Simulation summary

- Li3LaO3 (P2_1/m): DFT-r2SCAN magnetization M 0.00 Bohr magnetons per atom
- Th3NiGa2Al3 (P-62m): DFT-r2SCAN magnetization M 0.00 Bohr magnetons per atom
- defect chalcopyrite ZnGa2Se4: DFT-r2SCAN magnetization M 0.00 Bohr magnetons per atom
- BaIn4Sn (P6/mmm): DFT-r2SCAN magnetization M 0.00 Bohr magnetons per atom
- AlB2 (P6/mmm): DFT-r2SCAN magnetization M 0.00 Bohr magnetons per atom
- ThCoH6 (R-3m): DFT-r2SCAN magnetization M 0.12 Bohr magnetons per atom
- CaY2Co2 (R-3m): DFT-PBEsol (remark: the magnetic order is undecided) magnetization M 0.07 Bohr magnetons per atom
- BaSrIn2O5 (P4/mmm): DFT-r2SCAN magnetization M 0.00 Bohr magnetons per atom
- Ni2SbTe (P-6m2): r2SCAN+rVV10 magnetization M 0.00 Bohr magnetons per atom
- RbNaBeI4 (Pnma): DFT-r2SCAN magnetization M 0.00 Bohr magnetons per atom
- NaSbTe2 (P6_3/mmc): DFT-r2SCAN magnetization M 0.00 Bohr magnetons per atom
- WSe2 (P-6m2): r2SCAN+D4 magnetization M 0.00 Bohr magnetons per atom
- Sn2SeBr2 (P-3m1): r2SCAN+rVV10 magnetization M 0.00 Bohr magnetons per atom
- Sr2AuAs (Fm-3m): r2SCAN+rVV10 magnetization M 0.00 Bohr magnetons per atom
- Ag2Al (Cmcm): DFT-r2SCAN magnetization M 0.00 Bohr magnetons per atom
- monoclinic wolframite ScNbO4: DFT-PBEsol magnetization M 0.00 Bohr magnetons per atom
- SrMgGe (P4/nmm): r2SCAN+rVV10 magnetization M 0.00 Bohr magnetons per atom
- LiPd2Al (Fm-3m): DFT-r2SCAN magnetization M 0.00 Bohr magnetons per atom
- Ag2ZnSiO4 (P4_2/nnm): DFT-r2SCAN magnetization M 0.00 Bohr magnetons per atom
- Ca4NiAu (Pmc21): DFT-r2SCAN magnetization M 0.00 Bohr magnetons per atom
- MgNiGe (P4/nmm): DFT-r2SCAN magnetization M 0.00 Bohr magnetons per atom
- Ca3Ni4As4 (P-6m2): DFT-r2SCAN magnetization M 0.00 Bohr magnetons per atom
- BaGa2Te4 (Cccm): DFT-r2SCAN magnetization M 0.00 Bohr magnetons per atom
- NaCu2Se2 (P42/m): DFT-r2SCAN magnetization M 0.00 Bohr magnetons per atom
- Tl2MgSe2 (P-3m1): DFT-r2SCAN magnetization M 0.00 Bohr magnetons per atom
- LiRhTiO4 (Imma): r2SCAN+rVV10 magnetization M 0.00 Bohr magnetons per atom
- LuNiC2 (Amm2): DFT-r2SCAN magnetization M 0.00 Bohr magnetons per atom
- CaAlGe (P6_3/mmc): DFT-r2SCAN magnetization M 0.00 Bohr magnetons per atom
- Na2LuZn3Ge3 (P3m1): DFT-r2SCAN magnetization M 0.00 Bohr magnetons per atom
- ScNiAs (P-62m): r2SCAN+rVV10 magnetization M 0.00 Bohr magnetons per atom
- KBa2In3Br8 (P1): r2SCAN+rVV10 magnetization M 0.00 Bohr magnetons per atom
- Lu3H4Br2 (P-3m1): r2SCAN+rVV10 magnetization M 0.00 Bohr magnetons per atom